Simulation summary

Ba₂CaF₆ (Immm), K_Ba center, in the growth regime where the defect forms most readily
functional: r²SCAN with HSE06 band edges
remark: further charges may be stable
formation energy in the 0 charge state with the Fermi level at the valence band maximum: 0.95 eV
formation energy in the -1 charge state with the Fermi level at the valence band maximum: 2.50 eV

anatase TiO2 (I41/amd), Al on Ti's site next to Y on Ti's site
functional: DFT (r2SCAN)
remark: the host may rearrange around Al_Ti–Y_Ti(+1); a lower state of Al_Ti–Y_Ti(+1) may be missing
E(+1/0) - E_VBM: 0.14 eV

LaAu₂ (P6/mmm), (101̄0) slab, outermost layer Au, subsurface La
functional: DFT (r2SCAN)
average surface stress (fxx + fyy)/2 (positive in tension): 1.2 N/m

Ba₂NdSbO₆ (R3̄), Vac_O center
functional: r²SCAN with HSE06 band edges
remark: further charges may be stable
0–0 transition energy for electron capture starting from charge state +1: 2.87 eV
E_rel (e⁻ capture at q = +1): 1.26 eV
avg. phonon energy (e⁻ capture at q = +1): 52 meV
Huang–Rhys factor (lower bound) for electron capture in the +1 charge state: 24.2
classical electron capture barrier for charge state +1: 0.51 eV
photoluminescence peak energy for radiative recombination of a conduction-band electron with the defect in charge state +1: 1.60 eV